First-principles data

compound	symmetry	method	result
CaCsCO3F	P-6m2	SevenNet-l3i5 (machine-learned potential)	isotropic shear modulus μ (Hill approximation) 19.50 GPa; Young's modulus (Voigt–Reuss–Hill average) 51.74 GPa; elastic modulus C11 76.42 GPa; elastic modulus C12 35.39 GPa; elastic modulus C13 36.41 GPa; elastic modulus C33 78.60 GPa
Al2Ga4As5Sb	P3m1	DFT (PBEsol)	isotropic shear modulus μ (Hill approximation) 36.30 GPa; Young's modulus (Voigt–Reuss–Hill average) 91.67 GPa; elastic modulus C11 116.7 GPa; elastic modulus C12 44.69 GPa; elastic modulus C13 29.74 GPa; elastic modulus C33 137.8 GPa
Ba2PdO4	Cmmm	DFT-LDA	isotropic shear modulus μ (Hill approximation) 36.77 GPa; Young's modulus (Voigt–Reuss–Hill average) 97.59 GPa; isotropic Poisson ratio (VRH) 0.327; polycrystalline longitudinal sound velocity 4.995 km/s; isotropic aggregate V_S 2.533 km/s; θ_D from the mean sound velocity 320.0 K
AuBaGe3	I4mm	MACE-MPA-0 (machine-learned potential)	isotropic shear modulus μ (Hill approximation) 23.30 GPa; Young's modulus (Voigt–Reuss–Hill average) 62.03 GPa; elastic modulus C11 90.47 GPa; elastic modulus C12 51.50 GPa; elastic modulus C13 44.97 GPa; elastic modulus C33 88.36 GPa